formula & symmetry & theory & result \\
\hline
LuNbSi(001) slab & #129 & r²SCAN & E_surf 1.15 J/m2 \\
ordered Sc3.5In1.5N & #139 & r²SCAN & total magnetic moment per atom 0.00 Bohr magnetons per atom \\
Bi2O2(SO4) & #15 & r2SCAN+rVV10 & ρ_calc 7.80 g/cc; energy relative to competing phases -60 meV/atom; E_coh per atom 4.36 eV atom⁻¹ \\
Sc5Se7 & P-1 & r2SCAN+rVV10 & shear modulus of elasticity 42 GPa; E-modulus 103 GPa \\